DFT results

We ran r2SCAN on a zirconium dopant on a scandium site (site 2 of 2) in Sc2GaAlO6 in R3 (1/8 substitution) (remark: doubtful: it includes the strain energy of another functional's geometry) and found that its substitution energy is 2.89 eV.
We ran r2SCAN on the (11-20) surface of In4NP3 in R3m (6.1 Å film) and found that its electron affinity is 4.44 eV.
When a 2D form of SbGaSe2Te in R3m (1L nanosheet) is calculated with PBE+D3(BJ) (remark: doubtful: the gap is so narrow that the bands may be crossed or inverted), the calculated smallest direct gap is 0.915 eV.
We ran LDA on the (100) Co2NiSi6 surface in Immm (d_slab = 5.6 Å) (remark: doubtful: it includes the strain energy of another functional's geometry) and found that its surface energy is 2.03 J/m2.
When a neutral native germanium interstitial in Ge in P-3m1 (biaxially strained by +1.5% in the (0001) plane, supercell of 36 atoms, pure-element chemical potentials) is calculated with PBE (remark: doubtful: it includes the strain energy of another functional's geometry), the defect formation energy is 2.54 eV.
We ran r2SCAN on the (110) surface of AlSb in F-43m (8.8 Å film) and found that its electron affinity is 4.09 eV. In experiments on the (110) surface of AlSb (F-43m), the electron affinity is 3.65 eV (single crystal, (110) face, photoelectric threshold minus gap).
When the (100) rutile WO2 surface (d_slab = 9.9 Å) is calculated with LDA, the surface energy is 2.18 J/m2.
When Cs4Na3LiSi2O8 in P1 is calculated with TPSS, the calculated band gap is 3.56 eV.
When a neutral Na vacancy in CsNaH2O2 in Pm (48-atom cell) is calculated with PBE, the net spin moment of the cell is 1 μB and the largest spin moment on one atom is 0.085 μB.
We ran PET-MAD-S 1.6 (machine-learned potential) on a neutral hafnium monovacancy (site 1 of 3) in Hf6AlSiC4 in P-6m2 (supercell size: 36 atoms, reference: pure elements) and found that its defect formation energy is 4.71 eV.
We ran PBE on Hf4Sn2SiGeO16 in Pmmm and found that its volume is 11.8 Å³/atom.
When a 2D form of α-AgF2 in Pbca (1L nanosheet) is calculated with PBE+rVV10L, the density of states within about 0.2 eV of the Fermi level is 0.866 states/eV per atom.